{"formula": "reaction Rh(hfac)(CO)2* + O* → Rh(CF3C(O)CC(CF3)O)(CO)2* + OH* on Rh(111) precovered with 7.6 O per nm²", "case": "1.57 nm² cell, hfac: hexafluoroacetylacetonate", "xc": "rev-vdW-DF2", "remark": "this method missed its lab check on clean surfaces' barriers; the layer rearranges into a higher form than its reference, and a lower one may exist; the layer has a lower arrangement that the search missed; the barrier may be too high, as the path starts above the reactants' lowest state; the search may have missed a lower arrangement of the layer", "activation barrier from the separately adsorbed reactants [eV]": 2.61}
{"formula": "NbC", "sg": "Fm-3m", "case": "in tension along [110], other stresses relaxed", "xc": "r2SCAN meta-GGA", "remark": "past the first instability in r2SCAN", "strain energy (at 10% tensile strain) [meV/atom]": 141.0, "strain energy (at 12.5% tensile strain) [meV/atom]": 207.9, "strain energy (at 15% tensile strain) [meV/atom]": 281.6, "strain energy (at 17.5% tensile strain) [meV/atom]": 358.7, "strain energy (at 20% tensile strain) [meV/atom]": 437.0, "strain energy (at 22.5% tensile strain) [meV/atom]": 516.2}
{"formula": "near-interface oxygen vacancy in the HfO2/In-terminated InP(001) stack", "case": "3.3 Å into the amorphous HfO2 from interface 1, the upper cation-terminated (001) face of InP against HfO2, at a site bonded to 4 Hf", "xc": "HSE06 hybrid DFT", "remark": "one site in one model; one charge is only metastable; not converged with the cell's size; a lower structure may be missing; this method missed its lab check", "transition level above valence band of InP (+2/+1) [eV]": 4.69, "transition level below conduction band of InP (+2/+1) [eV]": -3.37, "transition level above valence band of amorphous HfO2 (+2/+1) [eV]": 6.38, "transition level below conduction band of amorphous HfO2 (+2/+1) [eV]": -0.82, "transition level above valence band of InP (+2/0) [eV]": 3.33, "transition level below conduction band of InP (+2/0) [eV]": -2.01}
{"formula": "α-cristobalite SiO2(101) slab bearing 4.9 single silanols (≡Si-OH) per square nanometer of surface", "case": "band of the Si-O stretch of OH bonded to Si (mixed with the bend of OH bonded to Si; motion of the slab's own bonds; the lower in wavenumber of 2 such; 3 modes per cell) at the reacting site before the step Al-O-H* + HfCl4 → Al-O-HfCl3* + HCl (earlier: AlMe3 monomer binds at O-H and loses Me as CH4, then H2O replaces the grafted group's Me with OH, releasing CH4 (twice)), 1.6 nm² surface cell", "xc": "GGA-PBEsol", "remark": "such values missed their lab check in r2SCAN+rVV10", "harmonic wavenumber (intensity-weighted mean) [cm-1]": 896}
{"formula": "theta-alumina", "sg": "C2/m", "case": "hafnium-magnesium pair (Hf_Al–Mg_Al), charge -1, spin 1/2, on the Al site with 6 O at a mean 1.93 Å and the Al site with 6 O at a mean 1.93 Å, about C1 symmetry, nucleus: O with 3 Al at 1.78 to 1.83 Å, 3.18 Å from the atom with the most spin", "xc": "DD-PBE0 on HSE06 geometries", "isotropic ¹⁷O hyperfine coupling a [MHz]": -99.2, "axial ¹⁷O hyperfine coupling b (A∥ = a + 2b) [MHz]": -9.52, "quadrupole coupling eQVzz/h of ¹⁷O [MHz]": 3.55, "net spin on the atom (in its Voronoi cell) [electrons]": 0.080}
{"formula": "Pca2₁ Hf0.5Zr0.5O2 with 3.12% Ba on cation sites, compensated by vacancies on 1.56% of O sites", "case": "(111) film with ε_xx = ε_yy = 0% in the film plane, one Zr16Hf15BaO63 SQS supercell, homogeneous reversal via space group Pbcm, O atoms traversing the cation planes", "xc": "GGA-PBEsol", "remark": "the same calculation in r2SCAN+rVV10 missed its lab check; real films switch at far lower fields", "intrinsic coercive field from the path's steepest slope (forward) [MV/cm]": 18.2, "intrinsic coercive field from the path's steepest slope (backward) [MV/cm]": 16.8}
{"formula": "monoclinic ZrO2", "sg": "P21/c", "case": "Cl on O's site next to Si on Zr's site, charge +1, at a 3-fold site of O, C1 symmetry, atom: the defect's Si, with 5 O and 1 Cl as neighbours", "xc": "RPBE at r²SCAN's lattice", "single-atom (Einstein) wavenumber (stiffest axis, with all other atoms held) [cm-1]": 515}
{"formula": "bare m-HfO2(001) surface", "case": "N atom (bonded to 3 H, and to Hf of the surface; donating an H bond to O) of intact adsorbed NH3, 0.95 nm⁻² coverage", "xc": "HSE06 ΔSCF on r²SCAN+rVV10 geometries", "remark": "not checked against measurements; the surface is metastable, as it has a lower form", "core-level N 1s binding-energy shift (relative to N bonded to 3 H in gaseous NH3) [eV]": 0.55}
{"formula": "MgO (magnesium oxide)", "sg": "Fm-3m", "case": "nitrogen-titanium pair (N_O–Ti_Mg), charge +2, spin 1/2, about C2v symmetry, nucleus: O with 6 Mg at 2.05 to 2.11 Å, 3.05 Å from the atom with the most spin, mean of 4 alike", "xc": "HSE06 hybrid DFT", "principal ¹⁷O hyperfine value (smallest in size) [MHz]": 1.17, "principal ¹⁷O hyperfine value (middle in size) [MHz]": 1.18, "principal ¹⁷O hyperfine value (largest in size) [MHz]": -2.98, "core-polarization part of the isotropic ¹⁷O hyperfine coupling [MHz]": 0.91}
{"formula": "O interstitial near the SiO2/4H-SiC(11-20) interface", "case": "1.4 Å into the 4H-SiC from interface 1, bonded to 2 Si at charge +2, bonded to 3 Si at charge -2", "xc": "TASK", "remark": "one site in one model; shallow levels aren't counted; includes a wider rearrangement of the stack; its rebonding leaves an atom further out short of a bond; the defect moves or rebonds away from this site", "stable charge with the Fermi level at the VBM of 4H-SiC [e]": 1, "stable charge with the Fermi level at the CBM of 4H-SiC [e]": 0.00}
{"formula": "ceria (CeO2)", "sg": "Fm-3m", "case": "manganese at the cerium position", "xc": "r2SCAN meta-GGA", "distance from the Mn atom to its nearest neighbour, O (charge +3) [Å]": 1.62, "displacement of the Mn atom from the lattice site (charge +3) [Å]": 0.00, "distance from the Mn atom to its nearest neighbour, O (charge +2) [Å]": 1.67, "displacement of the Mn atom from the lattice site (charge +2) [Å]": 0.00, "distance from the Mn atom to its nearest neighbour, O (charge +1) [Å]": 1.73, "displacement of the Mn atom from the lattice site (charge +1) [Å]": 0.00}
{"formula": "heavily phosphorus-doped β-Ga2O3 (C2/m) with dopants occupying 4.17% of the gallium sites (1.6×10²¹ atoms/cm³)", "case": "uncharged dopants in a regular array, each next to 4 oxygen atoms, r2SCAN lattice as before doping, mirror-only site symmetry, SOC ignored", "xc": "TASK on r²SCAN geometries", "remark": "not checked against measurements; another form is close in energy, and other methods may prefer it", "computed mean energy of the impurity band in the gap (above the valence band edge) [eV]": 2.85, "computed bottom of the impurity band in the gap (above the valence band edge) [eV]": 2.63, "computed top of the impurity band in the gap (above the valence band edge) [eV]": 2.90, "filling of the impurity band in the gap [%]": 100, "share on P of the impurity band in the gap [%]": 35, "share on P's neighbors of the impurity band in the gap [%]": 45}
{"formula": "Ta2AlC", "sg": "P63/mmc", "case": "iridium at the tantalum position", "xc": "PBEsol on r²SCAN geometries", "remark": "not checked against measurements", "solution energy (against bulk Ir and bulk Ta) [eV]": 2.04}
{"formula": "an extra Ge atom in amorphous Si4O5N2", "case": "Fermi level at mid-gap", "xc": "PBEsol on r²SCAN geometries", "remark": "not checked against measurements; a learned potential made the glass; no lower charge was tried", "most stable charge state [e]": 0.00}
{"formula": "Ni3Al (trinickel aluminide)", "sg": "Pm-3m", "case": "one P atom captured by the Al monovacancy, P coordinated by 12 Ni", "xc": "PBEsol on rescaled r²SCAN geometries", "remark": "not checked against measurements; run without spin, though r2SCAN would give the crystal moments", "binding energy of interstitial P to the vacancy (positive if they attract, without zero-point energy) [eV]": 3.90, "binding energy of interstitial P to the vacancy (positive if they attract, with zero-point energy from r2SCAN) [eV]": 3.97}
{"formula": "Si–N bond cleavage in the silicon nitride cluster model Si(NH2)(OH)2-N(SiH3)2 by F⁻ with NH4⁺ in aqueous solution", "case": "3 additional explicit water molecules, 1 M preassociated etchant, associative pathway", "xc": "ωB97M-V/C-PCM//B3LYP-D4", "remark": "this method missed its lab check", "Gibbs energy of the third intermediate relative to the separated reactants (adduct, 25 °C) [kJ/mol]": 20.1, "Gibbs energy of the fourth transition state relative to the separated reactants (Si-N breaks, 25 °C) [kJ/mol]": 31.7, "Gibbs energy of the product complex relative to the separated reactants (25 °C) [kJ/mol]": -36.7}